First-principles data

## baddeleyite-type HfO₂, Te on the O site, ground-state structure at each charge state q
HSE06 results
remark: not checked against measurements
transition level above the valence band top at a hydrostatic volume change of -1.5% (+2/0): 2.890 eV
transition level above the valence band top at a hydrostatic volume change of +1.5% (+2/0): 2.918 eV
transition level above the valence band top at -2% biaxial strain in the (001) plane (+2/0): 3.047 eV
transition level above the valence band top at +2% biaxial strain in the (001) plane (+2/0): 2.822 eV
transition level above the valence band top at -1% strain under uniaxial stress along [100] (+2/0): 2.903 eV
transition level above the valence band top at +1% strain under uniaxial stress along [100] (+2/0): 2.895 eV

## 4H-SiC, C self-interstitial adjacent to H at an interstitial site, ground-state structure at each charge state q
HSE06 results
remark: not checked against measurements
transition level above the valence band top at a hydrostatic volume change of -1.5% (+1/0): 1.325 eV
transition level above the valence band top at a hydrostatic volume change of +1.5% (+1/0): 1.278 eV
transition level above the valence band top at -2% biaxial strain in the (001) plane (+1/0): 1.346 eV
transition level above the valence band top at +2% biaxial strain in the (001) plane (+1/0): 1.091 eV
transition level above the valence band top at -1% strain under uniaxial stress along [100] in the most favourable orientation (+1/0): 1.210 eV
transition level above the valence band top at +1% strain under uniaxial stress along [100] in the most favourable orientation (+1/0): 1.224 eV